Measurements on B6P (R-3m) find a band gap of 3.3 eV (300 K, indirect). Within r2SCAN+rVV10, B6P (R-3m) is found to have a calculated band-gap energy of 2.64 eV.

Within HSE06, SrZn2As2 (P-3m1, No. 164) is found to have a net spin moment of 0.00 μ_B/atom.

Within r2SCAN, NaGdGa4 (P-6m2, No. 187) is found to have a calculated density of 6.39 g/cm3, an energy relative to competing phases of 3 meV/atom, a crystal binding energy relative to isolated atoms of 3.22 eV atom⁻¹ and a total density of states (TDOS) at EF of 0.06 per eV per atom.

Sb2Te2S (R-3m, No. 166) was studied in r2SCAN+D4, where its shear elastic modulus equals 18 GPa and its Young's modulus equals 45 GPa.

LiSrYS3 (C2/m, No. 12) was studied in r2SCAN, where its calculated band-gap energy equals 2.07 eV.

VSe5 (Cmcm, No. 63) was studied in r2SCAN+rVV10, where its volume equals 23.9 Å³/atom.

Within RPBE, the (201) surface of PbPtTe (P213) is found to have a ΔE_ads(OH) at the RPBE level of 0.22 eV, a ΔE_ads(OOH) at the RPBE level of 3.50 eV and an E_ads(OH) − E_ads(OOH) (RPBE) of -3.276 eV.

Cd3BeS4 (P-43m, No. 215) was studied in r2SCAN+rVV10, where its E_f equals -0.86 eV atom⁻¹.